Calculated properties

Within DFT-r2SCAN, near-interfacial V_O in an amorphous HfO2/Al2O3 bilayer, both layers amorphous (0.1 Å from interface 1 on the amorphous Al2O3 side) (remark: one site in one model; a metastable level in HSE06; a nearby site is lower; a lower state of another sort isn't counted; the same calculation in HSE06 missed its lab check) is found to have a thermodynamic charge-state transition energy (+1/0) measured from the valence band top of amorphous HfO2 of 3.17 eV. Within TASK, oxygen-vacancy–hydrogen complex near the interface of an amorphous HfO2 film on amorphous SiO2 (0.8 Å from interface 1 on the amorphous SiO2 side) (remark: one site in one model; a metastable level in HSE06; the same calculation in HSE06 missed its lab check) is found to have a thermodynamic charge-state transition energy (+1/0) measured from the valence band top of amorphous HfO2 of 3.97 eV. N substituting for O near the a-HfO2/a-In3GaZn2O8 interface (site with 3 In and 1 Zn neighbors in amorphous In3GaZn2O8, 2.6 Å away from interface 1) was studied in DFT-HSE06 (remark: one site in one model; a metastable level; the glass itself may hold the carrier; includes a wider rearrangement of the stack; not converged with the cell's size; its depth differs with its charge; this method missed its lab check), where its thermodynamic charge-state transition energy (+3/+2) measured from the valence band top of amorphous HfO2 equals 2.51 eV and its Ec − E(+3/+2), amorphous HfO2 equals 3.04 eV.